DFT results

When monolayer ZrS3 contacted by Al (111) is calculated with r²SCAN+rVV10, the unrelaxed work of adhesion is 0.397 J/m2, the equilibrium interlayer distance d_eq is 3.27 Å, the WF of the contact is 4.11 eV and the vacuum level shift on adding the 2D layer is 0.619 eV.
When monolayer SnS2 on TiS2 is calculated with r²SCAN+rVV10, the unrelaxed work of adhesion is 0.232 J/m2, the equilibrium interlayer distance d_eq is 3.30 Å, the WF of the contact is 5.91 eV and the vacuum level shift on adding the 2D layer is -0.129 eV.